Computed values

Q: What does PBE give for a free-standing 2D crystal of ordered CoI₁.₅Cl₀.₅?
A: The density of states N(E) averaged over approximately EF ± 0.4 eV is 0.870 states/eV per atom, the spin polarization around the Fermi energy is -52.63 %, the max. atomic spin moment ms is 2.337 μ_B and the ΔE_mix vs. isostructural 2D CoCl₂ and 2D CoI₂ is 24.89 meV per atom.

Task: estimate the PBEsol result for SrPd₃Pt₂ (space group Cmmm).
Answer: V/N 18 A^3/atom

Q: What does PET-MAD-S 1.6 (machine-learned potential) give for the (112̄0) AlB2-type YSi₂ surface (d_slab = 4.1 Å)?
A: The surface energy γ is 0.9 J/m2.

Task: estimate the r2SCAN+D3(BJ)-ATM result for the (112̄0) ordered In₀.₈Ga₀.₂P surface (space group R3m) (d_slab = 6.1 Å).
Answer: electron affinity (EA) 4.6 eV

Q: What does LDA give for a (110) slab of CsCl (approximately 8 Å thick, with Ag on the outermost Cs sites)?
A: The electron affinity (EA) is 6.7 eV.

Q: What does PBEsol give for the (101̄0) 4H-Ge surface (hydrogen-terminated film, 10.4 Å thick)?
A: The calculated band gap is 0.7 eV.

Q: What does PBEsol+D3 give for a neutral vacant nitrogen site (Va(N)) (site 2 of 8) in GeSi₂N₄ (space group Pm) (supercell size: 28 atoms, reference: pure elements) (remark: doubtful: it includes the strain energy of another functional's geometry)?
A: The defect formation enthalpy ΔHf is 3.8 eV.

Task: estimate the PBE result for RbK₂AuO (space group P4/mmm) (remark: doubtful: the gap is so narrow that the bands may be inverted).
Answer: hole effective mass (harmonic mean over directions) 1.518 m_e

Task: estimate the r²SCAN result for a carbon dopant on a nitrogen site (C(N)) in rock salt ScN (1-in-16 replacement) (remark: doubtful: the moment doesn't fit the electron count, so bands are partly filled on this k-mesh).
Answer: M_tot per cell 0.776 μ_B and max. atomic spin moment ms 0.160 μ_B

Task: estimate the LDA result for Ni₂Cu (space group P3̄m1).
Answer: calculated band gap 0.0 eV

Q: What does PBEsol give for the (110) LiAg₂Cd surface (space group Fm3̄m) (d_slab = 4.6 Å)?
A: The average nearest-neighbor distance is 2.802 Å, the slab thickness d between the centres of the outermost atoms is 3.074 Å and the shortest interatomic distance is 2.799 Å.

Task: estimate the PBE+D3 result for a free-standing 2D crystal of BiSbTe₃ (space group R3m) (1 layer thick).
Answer: calculated lowest direct band-gap energy E_dir 1.050 eV